Compound & System & Method & Remark & Classical thermal barrier for electron capture from the 1D configuration-coordinate model, starting charge state +1 [eV] \\
\hline
monoclinic HfO₂ & As substituting for O (As(O)), O sublattice position coordinated by 3 Hf atoms, mean separation 2.08 Å, total spin magnetization 0 μB (charge state +1), 1 μB (charge state 0) & hybrid DFT (HSE06) & it has rearranged away from the named sites; one charge is never the lowest (negative U); from an extrapolated curve; such barriers missed their lab check, and real ones can be far lower & 0.03 \\